formula	space group	theory	remark	result
SrSe2	Pnma	r²SCAN+rVV10	-	C44 30.0 GPa; C55 32.4 GPa; C66 47.1 GPa
K3NaFeCl6	C2/m	r²SCAN+U+rVV10	elastically unstable	C44 -0.7 GPa; C55 9.7 GPa; C66 9.4 GPa; C15 -0.2 GPa; C25 1.5 GPa; C35 0.5 GPa
calcium rhodium palladium phosphide CaRhPdP2	#119	DFT-r2SCAN	-	C11 198 GPa; C12 80.4 GPa; C13 110 GPa; C33 241 GPa; C44 66.7 GPa; C66 17.9 GPa
Pb2TeO5	#15	DFT-r2SCAN	-	C11 102 GPa; C12 55.3 GPa; C13 64.7 GPa; C22 118 GPa; C23 47.4 GPa; C33 190 GPa